Computed values

[PBEsol (partly with r²SCAN force constants) + T-matrix and Boltzmann transport] 3C-carborundum [F4̄3m], C-site Ru (RuC), neutral point defects, number density 1·10²⁰ cm⁻³ (remark: the same calculation in r2SCAN missed its lab check; may not be converged in the phonon mesh; from a small supercell, whose images affect the defect strongly): lattice thermal conductivity at 300 K with a boundary scattering length of 20 nm = 28.3 W m⁻¹ K⁻¹, lattice thermal conductivity at 300 K with a boundary scattering length of 100 nm = 61.5 W m⁻¹ K⁻¹, lattice thermal conductivity at 300 K with a boundary scattering length of 1000 nm = 102 W m⁻¹ K⁻¹
[LDA on r²SCAN+rVV10 geometries] isolated slab with 6 metal-atom layers built from bulk ferroelectric Pca21 Hf₀.₅Zr₀.₅O₂ in the (001) orientation, alternating hafnium and zirconium planes, polar c axis, 3 H₂O taken up for every 26 Å² of each face, faces designated by the polarization as cut (remark: not checked against measurements; the film left that phase as it relaxed, and what it became depends on the search): slab energy in excess of the bulk crystal and free H₂O at 0 K, divided by the total area of both surfaces = -0.931 J/m2, E − E_ref (ref.: bulk monoclinic P21/c with isolated H₂O at 0 K) = -212.2 meV per cation
[r²SCAN + transition-state theory with r²SCAN vibrations] IrSi [Pnma], Ir vacancy (remark: this method missed its lab check on diffusion in compounds; the perfect crystal would probably distort at 0 K; a lower path may exist; the crystal distorts easily, so it may depend on the cell; an unusually small prefactor, for which the harmonic approximation is untested): log10 of the defect diffusion coefficient along the b axis in cm²/s at 300 °C = -28.9
[DFT (r2SCAN)] Ga-doped Si₃Ge (P-4m2, 1.04% of Si sites substituted, 3.8×10²⁰ cm⁻³), ordered alloy, periodic array of neutral dopants, site beside 2 Si and 2 Ge, at the undoped r2SCAN lattice, site symmetry mm2, no spin-orbit coupling (remark: not checked against measurements; another form is close in energy, and other methods may prefer it): Fermi level depth below the valence band maximum (undoped host, rigid-band approximation, same hole concentration) = 0.187 eV, rigid-band density of states at the Fermi level of the undoped host at the same hole concentration = 3.4e+21 per eV per cm³
[HSE06//r²SCAN+rVV10] previously adsorbate-free (110) face of rutile-structure TiO₂ in which 2 chlorine atoms take the place of each of 3.5 oxygen atoms per nm², reaction O(surface) + 2 HCl(g) → 2 Cl(surface) + H2O(g), cell area 1.15 nm² (remark: not checked against measurements; sensitive to the slab's thickness): cumulative average reaction energy up to this coverage, starting from zero = -0.57 eV, mean differential reaction energy over the coverage step from 2.6 per nm² to this coverage = -0.07 eV
[harmonic transition-state theory on optB88-vdW//rev-vdW-DF2] reaction Ru(CH3C(O)CC(CH3)O)(acac)* → Ru(acac)* + CH3C(O)CC(CH3)O* on Al-terminated RuAl(100), acac: acetylacetonate (remark: the same calculation in rev-vdW-DF2 missed its lab check on barriers; the barrier may be far too high, as the path may not begin at the reactant's lowest pose): lg(k_fwd/s⁻¹) at 200 °C = -12.9, lg(k_fwd/s⁻¹) at 300 °C = -8.1, lg(k_fwd/s⁻¹) at 400 °C = -4.7, 300 °C reverse rate constant per site at unit coverages, log10(k/s⁻¹) = -5.4
[ωB97M-V//ωB97X-D3(BJ)] gas-phase dissociation CF3CH2OH⁻ (in loosely held pieces) → CF3CH2 + OH⁻, parent molecule: 2,2,2-trifluoroethanol (remark: not checked against measurements; the ion is at best metastable): dissociation energy (T = 0 K) = 2.01 eV
[r²SCAN+rVV10//rev-vdW-DF2] VSi₂ (vanadium disilicide) [P6₂22], (101̄3) slab, outer planes as cut: Si/Si2/V/Si2 at depths of 0.0/0.3/0.6/0.9 Å (remark: not checked against measurements): work function φ = 4.82 eV; vs experiment: VSi2 (P6222): work function = 3.2 eV (298 K)
[PBEsol (partly with r²SCAN force constants) + T-matrix and Boltzmann transport] zinc blende boron monophosphide, B-site Y (YB), 1 x 10^20 uncharged defects per cm³, yttrium relaxed away from the ideal site (remark: the same calculation in r2SCAN missed its lab check; from a small supercell, whose images affect the defect strongly): mean inverse phonon lifetime at 1.5 THz from defect-induced force-constant changes alone = 0.32 ns⁻¹, mean inverse phonon lifetime at 2 THz from defect-induced force-constant changes alone = 1.3 ns⁻¹, mean inverse phonon lifetime at 3 THz from defect-induced force-constant changes alone = 280 ns⁻¹, mean inverse phonon lifetime at 4 THz from defect-induced force-constant changes alone = 23 ns⁻¹, mean inverse phonon lifetime at 6 THz from defect-induced force-constant changes alone = 150 ns⁻¹, mean inverse phonon lifetime at 8 THz from defect-induced force-constant changes alone = 130 ns⁻¹
[transition-state theory on r²SCAN+rVV10] hybrid organosilica glass (SiCOH) with CH₂ substituted for one in four bridging oxygens (simulation cell Si₃₂C₁₆O₄₈H₃₂), reaction Si-O + H2 → Si-H + H-O of one molecule with one Si-O bond, single site chosen for a low-energy transition state: bond length 1.63 Å, Si under attack with 3 O and 1 C neighbors, departing O with 2 Si neighbors and a bond angle of 138° (remark: not checked against measurements; the glass is a bond-switching model; no tunnelling or back reaction): log10 of the pre-exponential factor in s⁻¹ at 25 °C, including the zero-point contribution = 9.4, base-10 logarithm of the unimolecular rate constant in s⁻¹ for reaction of the pre-reactive complex at 400 °C = -7.7, lg r at 400 °C (reaction frequency r per bond in s⁻¹, gas uptake equilibrated at 1 bar) = -10.1, log10 of the pre-exponential factor in s⁻¹ at 400 °C, including the zero-point contribution = 9.4, base-10 logarithm of the unimolecular rate constant in s⁻¹ for reaction of the pre-reactive complex at 900 °C = -0.6, lg r at 900 °C (reaction frequency r per bond in s⁻¹, gas uptake equilibrated at 1 bar) = -3.0
[HSE06 ΔSCF] SiO2 on 4H-SiC(11-20), added F atom (bonded to 1 Si at 1.59 Å; 0.5 Å into the amorphous SiO2 from the interface) at a Si dangling bond (backed by three C) with added F (charge 0; 0.2 Å into the 4H-SiC from the interface) in a stack (remark: atoms' shifts narrowly missed their lab check; one small model of the interface): F 1s core-electron binding energy (CEBE) from the 4H-SiC VBM, with one-line calibration to experiment = 683.94 eV
[RPBE//rev-vdW-DF2] reaction Ru(C2H5)Cp(CO)2* + O* → Ru(C2H5)Cp(CO)* + CO2* on Ru(0001) (remark: the saddle is only one stage's, and another may be higher; DFT didn't follow the whole path): E_act vs. separately adsorbed reactants = 1.62 eV